Calculated properties

Within harmonic transition-state theory on r2SCAN+rVV10//rev-vdW-DF2, the reaction CO* → C* + O* on Ni/Si-terminated NiSi(111) precovered with 8.6 CO per nm² (1.16 nm² cell) (remark: the same calculation in rev-vdW-DF2 missed its lab check on clean surfaces' barriers; the surface itself rearranges; the layer rearranges into a higher form than its reference, and a lower one may exist; the barrier may be far too high, as the path may not begin at the reactant's lowest pose) is found to have a log₁₀(k_−1/s⁻¹), reverse step, per site with θ = 1 for each reacting adsorbate, T = 300 °C of -12.5.